PBEsol on HSE06 bands with spin–orbit coupling gives holes in chalcopyrite copper aluminum sulfide an energy of the highest-frequency phonon mode of 61 meV.
r2SCAN predicts that Pd<sub>3</sub>Se<sub>2</sub> (R32) has an energy of the highest-frequency phonon mode of 27 meV.
r2SCAN predicts that Ru<sub>4</sub>Ti<sub>5</sub>Zn (P4/mmm) has an energy of the highest-frequency phonon mode of 46 meV.
r2SCAN gives B<sub>2</sub>Ir<sub>3</sub>Tb (P6/mmm) an energy of the highest-frequency phonon mode of 90 meV.